DFT results

Cs₂PtXe in Fm3̄m, No. 225 | DFT-HSE06 | calculated band gap 2.38 eV
Ba₂F₃I in P3̄m1, No. 164 | DFT-HSE06 | calculated band gap 5.94 eV
chromic phosphate (CrPO₄) in Cmmm, No. 65 | r2SCAN+U | calculated band gap 2.71 eV
In₂P₂Zn in Cm, No. 8 | r2SCAN+rVV10 | calculated band gap 0.66 eV
CrNiPt in Imm2, No. 44 | DFT-r2SCAN | calculated band gap 0.00 eV
bismuth scandate (BiScO₃) in R3c, No. 161 | DFT-HSE06 | calculated band gap 4.22 eV
Cs₂S₄TaTl in Cmc2₁, No. 36 | DFT-HSE06 | calculated band gap 3.47 eV
Ba₂HfO₄ in I4/mmm, No. 139 | DFT-PBE | calculated band gap 3.48 eV